{"formula": "dissociative electron ionisation of an isolated SiCl2(OSiH3) molecule giving neutral SiCl(OSiH3), Cl⁺ and 2 outgoing electrons", "xc": "ωB97M-V//ωB97X-D3(BJ)", "remark": "not checked against measurements", "thermochemical onset at 0 K [eV]": 15.62}